First-principles data

We ran r2SCAN meta-GGA on VNiPd (#12) and found that its ΔHf is -0.22 eV/atom.
When C7H7NO5U (#2) is calculated with r2SCAN+rVV10, the ΔHf is -0.86 eV/atom.
We ran r2SCAN+U on CaBiFe2O6 (R3) and found that its ΔHf is -1.87 eV/atom.
We ran r2SCAN meta-GGA on NiAuF (Cmc21) and found that its ΔHf is -0.85 eV/atom.